formula & system & theory & remark & lowest segregation energy, referenced to a substitutional site in bulk Al₃Sc (negative values favour segregation) [eV] \\
\hline
Cl substituting for Sc at the Σ3 (112)[1-10] symmetric tilt grain boundary in L1_2 Al₃Sc & A = 1.64 nm² per solute & r²SCAN & not checked against measurements & -2.00 \\